Simulation summary

optB88-vdW//rev-vdW-DF2 predicts that HCHO on the Ru(0001) surface at a 2,3-dimethyl-1,3-butadiene precoverage of 1.3 molecules nm⁻² (1.59 nm² cell, dmbd: 2,3-dimethylbutadiene) (remark: the same calculation in rev-vdW-DF2 missed its lab check on clean surfaces; the clean surface's cell may differ in width) has a change in adsorption energy from the clean surface (positive if weaker) of -0.10 eV.
optB88-vdW//rev-vdW-DF2 gives H$_{2}$O$_{2}$ on Rh(111) with 11.9 preadsorbed O atoms per nm² (periodic surface cell of 1.01 square nanometres) (remark: the same calculation in rev-vdW-DF2 missed its lab check on clean surfaces; an adsorbed state may be short-lived) a change in adsorption energy from the clean surface (positive if weaker) of -0.09 eV.
rev-vdW-DF2 gives MoO2Br2 adsorbed on Mo(110) precovered with 3.6 C2H5 per nm² (1.12 nm² cell) (remark: this method missed its lab check on clean surfaces; the layer rearranges into a higher form than its reference, and a lower one may exist; it may split as it lands) a change in adsorption energy from the clean surface (positive if weaker) of 0.67 eV.